Simulation summary

- ordered Ga₀.₅Al₀.₅Te₀.₅Se₀.₅ (No. 156), neutral tellurium on the selenium site (TeSe) (site 1 of 4), 48 atoms per supercell: DD-PBE0 calculated widest DOS gap near the Fermi level EF 1.429 eV, calculated electronic gap between occupied and empty levels 1.429 eV
- Na2Li2CaBi2 (R-3m), Si substituting for Bi, 1 in 8: r2SCAN+SOC calculated widest DOS gap near the Fermi level EF 0.551 eV, calculated electronic gap between occupied and empty levels 0.000 eV
- Cd2HgZn3Se6 (Cm), neutral Hg-on-Cd antisite (site 1 of 2), 36-atom cell: DD-r2SCANH calculated widest DOS gap near the Fermi level EF 1.711 eV, calculated electronic gap between occupied and empty levels 1.711 eV
- Fe₂CaBa₃O₉ (No. 164), nickel incorporated on the iron sublattice (NiFe), on 1 of 6 sublattice sites: DFT-PBEsol calculated widest DOS gap near the Fermi level EF 0.762 eV, calculated electronic gap between occupied and empty levels 0.000 eV